First-principles data

[HSE06 hybrid DFT] InGaZnO₄ (P2/m), v_In defect, Ga and Zn ordered in rows, charge -2, spin 1/2, on the In site with 6 O at a mean 2.19 Å, about Cs symmetry, nucleus: In with 6 O at 2.09 to 2.26 Å, 2.23 Å from the atom with the most spin, mean of 2 alike: ¹¹⁵In nuclear quadrupole coupling constant = 158 MHz, η_EFG = 0.53, ∫(ρ↑ − ρ↓) dV over the atom's Voronoi cell = -0.005 electrons, s-projected spin magnetization within the atom's PAW sphere = -0.003 electrons, p-orbital spin population in the atom's PAW sphere = -0.005 electrons
[r2SCAN+rVV10] amorphous SiO₂ with a surface OH concentration of 4.1 × 10¹⁴ cm⁻², etch step (*O)3SiF + PF5(g) → (*O)2SiF2 + *OPF4 (PF5 breaking the Si-O back bond), at the Si that starts bonded to F at 1.56, O at 1.61, O at 1.62 and O at 1.63 Å, whose 1.61 Å bond breaks, 1.45 nm² cell (remark: one patch of a glass that a learned potential made; one site of one small amorphous model; the surface is metastable, as it has a lower form): calculated thin-slab energy gap before the reaction step, taking surface states into account = 6.18 eV, calculated energy gap Eg of the thin slab with its surface states at the transition state = 6.05 eV, calculated band gap of the thin slab with adsorbed products, including surface states = 6.31 eV